Simulation summary

TiWN [I41md, No. 109] / DFT-PBEsol (remark: without LO-TO splitting) / top zone-centre optical mode: 650 cm-1
SrO2, (100) film, about 10 Å thick, with Se for the outermost O / optB86b-vdW / calculated min. direct gap: 1.340 eV
Nb2WCrC2 [P4mm, No. 99], neutral carbon interstitial, 24-atom cell, from the pure elements / LAK (remark: doubtful: it includes the strain energy of another functional's geometry) / formation enthalpy: 1.66 eV
InNbO4 [P2/c], (010) surface, 5.8 Å film / DFT-HSE06 / calculated min. direct gap: 4.800 eV
MgHf4N5, (001) film, about 9 Å thick ({100} on the underlying cubic axes), with Zn for the outermost Mg / DFT-PBEsol / vacuum work function: 2.13 eV
Zr5TiN6 [C2/m, No. 12], neutral titanium antisite on the zirconium site (site 3 of 3), 36-atom cell / r2SCAN+SOC / electronic DOS in a window of about ±0.4 eV centered on the Fermi energy: 0.386 states/eV per atom
hafnium disilicide [C2/c, No. 15], substitutional lead impurity at the silicon site (next to 6 Hf and 2 Si), 1 in 20 / DFT-r2SCAN / ΔE_sub: 2.45 eV
TiNi2Ga [P4/mmm, No. 123], neutral gallium antisite on the nickel site, 32-atom cell / DFT-HSE06 / electronic DOS in a window of about ±0.4 eV centered on the Fermi energy: 0.380 states/eV per atom
Mg2Cu3Ga [P63/mmc], Li substituting for Ga, 1 in 6 / MACE-MPA-0 (machine-learned potential) / ΔE_sub: 0.63 eV
Cs2RuCl2Br4 [I4/mmm], neutral Ru vacancy, 36-atom cell, from the pure elements / PET-OMat-S (machine-learned potential) / formation enthalpy: 4.19 eV
iron platinum [C2/m, No. 12] / DFT-PBEsol / unit-cell edge length a: 8.879 angstrom / lattice constant b: 2.708 angstrom / cell length c: 4.608 angstrom / crystal density: 15.40 g/cm³ / mean nearest-neighbor separation: 2.599 angstrom / conventional-cell β: 102.4 ° [experimental value: FePt (tetraferroplatinum, P4/mmm): density 15.07 g/cm³]
Zr2In [C2/m, No. 12], (001) slab, 13.8 Å film / DFT-PBEsol / surface energy per unit area: 1.54 J/m2
Pd3AuZn4 [P4/mmm, No. 123] / DFT-HSE06 / calculated band gap: 0.00 eV
MgLa2Y [P4mm], (110) surface, 5.2 Å film / HISS / calculated band gap: 0.00 eV
Nb6Mn7 [R-3m, No. 166] / PET-OMat-S (machine-learned potential) / V/N: 14.3 Å^3/atom
Ag6ZnGa [P4/mmm, No. 123] / DFT (LDA) / electronic DOS in a window of about ±0.4 eV centered on the Fermi energy: 0.294 states/eV per atom